Within PET-MAD-S 1.6+D3(BJ) (machine-learned potential), In4GaAlAs6 (Cm) (-0.8% biaxial strain in the (001) plane) is found to have a mean atomic volume of 26 Å^3/atom.